Calculated properties

InScSe2 in #8 was studied in MACE-MPA-0 (machine-learned potential), where its volume equals 26.0 Å³/atom.
AlScZnSe3Te in #1 was studied in PBEsol, where its energy of formation equals -0.85 eV/atom.
MoW4Ta2 in #166 (+1.6% uniaxial strain along [0001]) was studied in r²SCAN, where its lattice constant a equals 4.483 Å, its lattice constant c equals 19.84 Å, its density equals 17.21 g/cm³, its mean distance to the nearest neighbour equals 2.734 Å, its shortest distance from Mo to its first shell of neighbours equals 2.751 Å and its longest distance from Mo to its first shell of neighbours equals 2.803 Å.
Within PBEsol, GaCu2Rh in #123 (+1% uniaxial strain along [110]) (remark: without LO-TO splitting) is found to have a top optical phonon of 250 cm-1.
Within PBEsol, Cd5Se3Te2 in #44 (-0.8% biaxial strain in the (010) plane) is found to have a lowest optical phonon at the zone centre (negative if imaginary) of 29.79 cm⁻¹.
Within PBEsol, IrLiCs2Br6 in #164 is found to have a bulk modulus of 11 GPa.
Within r²SCAN, BiGaO3 in R3c is found to have a volume of 12.2 Å³/atom.
TiSi2C3 in #44 was studied in r²SCAN, where its mean electron mass equals 0.38 m_e.